First-principles data

Compound & System & Functional & Remark & Complexation free energy at 25 °C (reactant complex minus separated reactants) [kJ/mol] & Activation free energy from the separated reactants to the first transition state (Si–O bond formation) at 25 °C [kJ/mol] & Free energy of the intermediate before bond cleavage with respect to the isolated reactants at 25 °C [kJ/mol] & TS2 free energy at 25 °C referenced to infinitely separated reactants (Si-O bond making, Si-Si and O-O bond breaking) [kJ/mol] & Free energy of the product complex with respect to the isolated reactants at 25 °C [kJ/mol] \\
\hline
the aqueous oxidation of the Si-Si bond of Si(BH3⁻)(SiH3)(OH)-SiH3 (a cluster model of silicon with boron) by HO2⁻ & 3 further explicit waters, etchant at 1 mol/L, multistep oxidation & ωB97M-V/C-PCM//B3LYP-D4 & this method missed its lab check; continuum solvation is poor at so high a charge & 14.4 & 31.9 & 26.5 & 55.6 & -509.7 \\